Calculated properties

According to HSE06 on r2SCAN geometries, a Ga atom (bonded to 4 O; to 5 O without the defect; 2.34 Å from the defect) at an O vacancy (charge 0; the missing O was bonded to 1 In, 2 Ga and 1 Zn; nearest metals Zn at 1.5 Å, Ga at 1.7 Å, Ga at 2.3 Å, In at 2.4 Å and Ga at 3.7 Å) in amorphous InGaZnO4 of low density (5.53 g/cm³) (remark: such values missed their lab check; a learned potential made the glass) has a C_Q(⁷¹Ga) of 18.3 MHz. At the r2SCAN meta-GGA level, O diffusion in bulk hcp Ru (remark: this method missed its lab check) shows a migration barrier of the interstitial O of 1.13 eV. According to ωB97M-V//ωB97X-D3(BJ), the Ga(C₂H₄)(C₂H₅)₂ + H₂ abstraction channel of the gas-phase H + Ga(C₂H₅)₃ reaction (remark: this method missed its lab check on activation energies) has a 298 K activation enthalpy for the doublet channel measured from the separated-reactant asymptote of 18.6 kJ mol⁻¹. According to transition-state theory on r2SCAN-D4//PBE0-D3(BJ), the gas-phase reaction InMe3 + H2O → InMe2(OH) + CH4 (remark: not checked against measurements; the barrier from the reactants' complex may be much higher) has a decadic logarithm of the rate per molecule (s⁻¹) at T = 200 °C with 100 Pa of the co-reactant of 0.6, a decadic logarithm of the rate per molecule (s⁻¹) at T = 300 °C with 100 Pa of the co-reactant of 1.0 and a decadic logarithm of the rate per molecule (s⁻¹) at T = 400 °C with 100 Pa of the co-reactant of 1.3. At the rev-vdW-DF2 level, the reaction Mo(N(CH3)2)4* → Mo(N(CH3)2)3* + N(CH3)2* on Mo(110) shows a Mo–N distance in the transition state, breaking bond of 2.77 Å, a rigid-slab imaginary frequency at the first-order saddle point, given as a positive number of 70 cm-1, a Q_ads^TS (Bader, net) of -0.92 e and an E_ZPE(TS) − E_ZPE(IS) of -0.01 eV. According to r2SCAN meta-GGA, Ca on Ga's site next to interstitial H in β-Ga2O3 (C2/m) (charge 0, at a 6-fold site of Ga, C1 symmetry, atom: the defect's H, with 1 O as neighbours) has a single-atom spring constant k_max along the stiffest direction with all other atoms clamped of 29.9 eV/Å², a self-force constant along the middle principal axis with the rest of the lattice frozen of 6.21 eV/Å², an on-site force constant along the softest direction (all other atoms fixed) of 3.09 eV/Å² and a harmonic ZPE(H) − ZPE(D) of 89 meV. According to CCSD(T)//ωB97X-D3(BJ), the gas-phase ion-pair formation e⁻ + Al(CF3)Cl → Al(CF3)⁺ + Cl⁻ + e⁻ (remark: not checked against measurements) has an E_th (thermochemical, 0 K) of 8.61 eV. At the LAK on r2SCAN geometries level, an O atom (bonded to 3 In and 1 Zn; 3.76 Å from the defect) at interstitial H (charge +1; as a hydroxyl; nearest metals Zn at 2.5 Å, In at 2.7 Å, Zn at 2.7 Å, In at 2.8 Å and Zn at 2.8 Å) in a-InGaZnO (In:Ga:Zn = 3:1:1) (remark: such values missed their lab check; a learned potential made the glass; the sign means little, as η is near 1) shows a nuclear quadrupole coupling constant C_Q of ¹⁷O of -2.40 MHz.